Computed values

crystal & space group & case & method & remark & result \\
\hline
α-cristobalite SiO2(101) with 4.9 single silanols per nm² & - & etch step (*O)3Sn(OH) + HCl(g) → (*O)3SnCl + H2O(g) (HCl replacing OH; Sn in place of the reacting Si atom), 1.63 nm² cell & HSE06-D3(BJ)//r²SCAN+rVV10 with a CCSD(T) cluster correction & r2SCAN+rVV10 missed its lab check on barriers; a higher saddle may lie on the way; the saddle covers only a later part of the step & activation barrier (from the start of the path) 0.20 eV; transition-state energy (relative to the separated reactants) -0.87 eV; overall barrier (largest rise from any state to a later one, desorption included) 0.57 eV \\
InGaZnO$_4$ (IGZO) & P2/m, No. 10 & V$_\text{O}$-V$_\text{Ga}$ complex, ordered-cation model, O site with local environment Ga×2, Zn×2, mean 1.99 Å, N↑ − N↓ equivalent to 2 μB at q = +1 and 1 μB at q = 0 & DD-r²SCAN & one charge is never the lowest (negative U); such values missed their lab check & relaxation energy (charge +1, from the geometry of charge 0) 1.08 eV; Huang Rhys factor (charge +1, from the geometry of charge 0) 36; effective phonon energy (charge +1, along the +1/0 configuration coordinate) 25 meV; relaxation energy (charge 0, from the geometry of charge +1) 1.35 eV; Huang Rhys factor (charge 0, from the geometry of charge +1) 41; effective phonon energy (charge 0, along the +1/0 configuration coordinate) 29 meV \\